Calculated properties

1. reaction Ru(cod)(CO)3(g) + 8 NH3(g) → Ru(s) + 8 HCN(g) + 3 CO(g) + 14 H2(g), cod: 1,5-cyclooctadiene: CCSD(T) with measured sublimation enthalpies 298 K reaction enthalpy 15.19 eV
2. zinc blende aluminium phosphide (space group F-43m), Ge_P, charge -1, no free-carrier scattering, 1e20 defects/cm³: r2SCAN + T-matrix and Boltzmann transport (remark: this method missed its lab check on dopants that give free carriers) κ_lat at 300 K with the defects modeled as pure mass disorder 67.3 W/m-K
3. the gas-phase silylation Ir(acac)(cod) + Si2H6 → Ir(SiH3)(cod) + SiH3OC(CH3)(CHC(CH3)(O)), acac: acetylacetonate, cod: 1,5-cyclooctadiene: ωB97X-D3(BJ) distance between the Ir and O atoms of the reacting bond in the first reactant 2.06 angstrom, MBO of the reacting Ir–O bond in reactant 1 0.87, Hirshfeld charge of Ir in the first reactant 0.20 e, d(Si–Si) of the reacting bond in the second reactant 2.33 angstrom, Mayer bond order (MBO) of the second reactant's reacting Si–Si bond 0.95, net atomic charge of the reacting Si in reactant 2 by Hirshfeld partitioning 0.2 e
4. rupture of the Si–O bond of Si(OH)2F-OSi(OH)3 (a molecular model of SiO2) by H2PO4⁻-assisted water attack in aqueous medium, 3 further explicit waters, etchant at 1 mol/L, an alternative to the lowest path found, associative path: r2SCAN-D4/SMD//B3LYP-D4 (remark: this method missed its lab check) ΔG‡ at 25 °C (maximum rise in G from the reactants or any prior minimum) 61.3 kJ mol⁻¹
5. CH4 adsorbed on amorphous SiO2 with 4.1 OH per nm², coverage 0.69 per nm², intact: r2SCAN+rVV10 (remark: this method missed its lab check; one small patch, and a learned potential made the glass; the surface is metastable, as it has a lower form) adsorption energy E_ads (negative = exothermic) -0.23 eV
6. O-deficient, Ga-doped monoclinic ZrO2 (P21/c), 12.5% of cation sites holding Ga and 3.12% of O sites empty for charge neutrality, clamped to the polar phase's (111) plane at +2% biaxial strain, in its own lowest orientation, one quasi-random Zr28Ga4O62 cell: r2SCAN+rVV10 Q_Bader(Ga), mean 1.99 e, Q_Bader(Zr), mean 2.67 e, Q_Bader(O), mean -1.34 e
7. an isolated pair of neutral Sc and Fe atoms, lowest electronic state found, positive if the Fe end is positive: scalar-relativistic r2SCAN net electric dipole at a pair distance of 1.1 Å -3.34 D, net electric dipole at a pair distance of 1.2 Å -3.60 D, net electric dipole at a pair distance of 1.3 Å -3.55 D, net electric dipole at a pair distance of 1.4 Å -3.34 D, net electric dipole at a pair distance of 1.5 Å -3.15 D, net electric dipole at a pair distance of 1.6 Å -1.90 D
8. clean 2×1-reconstructed Si(001) surface, band of the antisymmetric Si-H stretch of SiH3 bonded to Ge (2 modes per cell) at the reacting site after the step SiH4(g) → SiH3* + H* (at neighbouring atoms of two dimers in one row (bare Si and bare Ge)), 2.4 nm² cell: rev-vdW-DF2 (remark: the product may have lower forms) average length of the stretching bonds 1.495 angstrom
9. Al(CH3CH(CH2)CH3)2 on the Al termination of RuAl(100): rev-vdW-DF2 q_ads (Bader) 0.21 e, adsorbate-induced work function change, one adsorbate per 1.07 nm² -0.20 eV, upper end of the adsorbate's harmonic vibrational spectrum 2995 1/cm
10. N atom transfer from adsorbed CH2N to the Si-terminated (112) surface of tetragonal WSi2, leaving CH2*: rev-vdW-DF2 (remark: this method missed its lab check; the surface itself rearranges) intrinsic activation energy of the surface step, from the adsorbed reactant 0.98 eV
11. H3PO4-promoted Si–O bond cleavage by water in the tin silicate cluster Si(OH)3-OSn(OH)3 in aqueous solution, 3 further explicit waters, etchant at 1 mol/L, an alternative to the lowest path found, associative path: ωB97M-V/SMD//B3LYP-D4 (remark: this method missed its lab check; the metal has fewer neighbors than in many solids, so may react far more easily than its film; the metal may hold too few waters; forms with a further bridge, which can be much lower, were left out) ΔG‡ at 25 °C (maximum rise in G from the reactants or any prior minimum) 59.4 kJ mol⁻¹
12. AlN(0001) with three NH2 and one NH3 per four surface Al atoms, reaction N-H* + HfCp2Cl2 → N-Hf(C5H5)2Cl* + HCl (HfCp2Cl2 = dichlorobis(cyclopentadienyl)hafnium), 1.00 nm² cell: HSE06-D3(BJ)//r2SCAN+rVV10 (remark: r2SCAN+rVV10 missed its lab check on barriers; a higher saddle may lie on the way; the polar slab has an unscreened field) activation energy Ea referenced to the adsorbed state 1.83 eV, energy of the transition state with respect to the separated reactants 1.02 eV
13. ferroelectric Pca2_1 Hf0.5Zr0.5O2(111) film sandwiched between Ru(0001) electrodes under short-circuit conditions, 6 cation planes thick, ordered alloy, hcp Ru strained to fit the film, abrupt single-domain model, polarization counted from cubic fluorite, polarized from bottom to top, with one added H atom just under cation plane 3 from the bottom (by its place in the cubic fluorite), one per 45 Å², neutral cell, planes counted from the interface that the polarization points away from: r2SCAN+rVV10 (remark: not checked against measurements) local band energy relative to EF in cation plane 1, with the defect minus without -0.18 eV, local band energy relative to EF in cation plane 2, with the defect minus without -0.47 eV, local band energy relative to EF in cation plane 3, with the defect minus without -0.62 eV, local band energy relative to EF in cation plane 4, with the defect minus without -0.42 eV, local band energy relative to EF in cation plane 5, with the defect minus without -0.22 eV, local band energy relative to EF in cation plane 6, with the defect minus without -0.04 eV
14. hcp Re (31-43) twin boundary: PBEsol + Landauer transport (remark: the same calculation in r2SCAN missed its lab check) resistance–area product (RA) 1.24 fΩ m², mean reflection coefficient for electrons 60.2 %, Landauer conductance per unit cross-sectional area 0.4862 ×10¹⁵ S/m²
15. interstitial O in amorphous In-Ga oxide (In:Ga = 2:1), at a site where it rests at charge 0 as a peroxide ion, with O bonded to In at 2.10 Å, In at 2.12 Å, and O bonded to In at 2.27 Å, In at 2.33 Å: r2SCAN meta-GGA (remark: a learned potential made the glass; not checked against measurements, and a related check on crystals missed; the RPA puts such levels lower in energy; one site in one model) (0/-2) charge transition level below the CBM 0.63 eV
16. wurtzite GaN with Y on 16.7% of the cation sites, (0001) film at -1% biaxial strain, one quasi-random Ga40Y8N48 cell, uniform polarization reversal through the layered hexagonal structure: r2SCAN+rVV10 (remark: not checked against measurements) transition-state energy for polarization switching, relative to the initial polar state 491.4 meV per formula unit, ΔE between final and initial polarization states, E_final − E_initial, with dopants kept on their original sites 3.9 meV per formula unit